First-principles data

HSE06 run on Ag2GeS2Se [Cmc21], (110) surface, 6.0 Å film finished: mean nearest-neighbor separation = 2.299 Å, z_max − z_min of the slab's atomic positions = 4.814 Å, shortest interatomic distance = 2.132 Å
r2SCAN run on Nb4W2RuCu [R-3m], neutral Nb-site vacancy (VNb) (next to 3 Cu, 1 Ru and 4 W), 32-atom cell finished: average nearest-neighbor outward relaxation at the defect site = -0.042 Å, largest host-atom relaxation distance = 0.100 Å